r²SCAN run on tetragonal Zn6Au2Ba in P4/mmm finished: mean Bader effective charge Q_B of Ba = 1.32 e, mean Bader effective charge Q_B of Au = -0.94 e, mean Bader effective charge Q_B of Zn = 0.09 e
r²SCAN run on Ti2CrIr2PdAl2 in P-4m2 finished: mean Bader effective charge Q_B of Ti = 1.45 e, mean Bader effective charge Q_B of Cr = 0.06 e, mean Bader effective charge Q_B of Ir = -2.78 e, mean Bader effective charge Q_B of Pd = -1.10 e, mean Bader effective charge Q_B of Al = 1.85 e
r²SCAN run on rhombohedral Pu3ScNa4S8 in R-3m finished: mean Bader effective charge Q_B of Na = 0.87 e, mean Bader effective charge Q_B of Sc = 1.89 e, mean Bader effective charge Q_B of Pu = 1.81 e, mean Bader effective charge Q_B of S = -1.35 e
r2SCAN+U run on Cs2TlVF6 in R-3m finished: mean Bader effective charge Q_B of Cs = 0.92 e, mean Bader effective charge Q_B of Tl = 0.88 e, mean Bader effective charge Q_B of V = 2.11 e, mean Bader effective charge Q_B of F = -0.81 e
r2SCAN+rVV10 run on PbFCl-type BaHBr finished: mean Bader effective charge Q_B of Ba = 1.49 e, mean Bader effective charge Q_B of H = -0.70 e, mean Bader effective charge Q_B of Br = -0.79 e
r²SCAN run on monoclinic IrSnTe in P21 finished: mean Bader effective charge Q_B of Sn = 0.73 e, mean Bader effective charge Q_B of Ir = -0.78 e, mean Bader effective charge Q_B of Te = 0.05 e
r²SCAN run on LiRuO4 in Cmcm finished: mean Bader effective charge Q_B of Li = 0.92 e, mean Bader effective charge Q_B of Ru = 2.29 e, mean Bader effective charge Q_B of O = -0.80 e
r²SCAN run on tetragonal Sn3Pt4MnSr2 in P-4m2 finished: mean Bader effective charge Q_B of Sr = 1.45 e, mean Bader effective charge Q_B of Mn = 0.80 e, mean Bader effective charge Q_B of Pt = -1.31 e, mean Bader effective charge Q_B of Sn = 0.51 e
r2SCAN+rVV10 run on RbInAl2Br8 in R-3 finished: mean Bader effective charge Q_B of Rb = 0.88 e, mean Bader effective charge Q_B of In = 0.78 e, mean Bader effective charge Q_B of Al = 2.36 e, mean Bader effective charge Q_B of Br = -0.80 e
r2SCAN+rVV10 run on orthorhombic ordered ZrSe1.5S0.5 in Pmn21 finished: mean Bader effective charge Q_B of Zr = 2.07 e, mean Bader effective charge Q_B of Se = -1.01 e, mean Bader effective charge Q_B of S = -1.12 e
r2SCAN+rVV10 run on monoclinic ordered Mg0.5Cd0.5Se in Cm finished: mean Bader effective charge Q_B of Mg = 1.65 e, mean Bader effective charge Q_B of Cd = 0.82 e, mean Bader effective charge Q_B of Se = -1.24 e
r²SCAN run on LaAgSbO in P4/nmm finished: mean Bader effective charge Q_B of La = 1.99 e, mean Bader effective charge Q_B of Ag = -0.03 e, mean Bader effective charge Q_B of Sb = -0.60 e, mean Bader effective charge Q_B of O = -1.36 e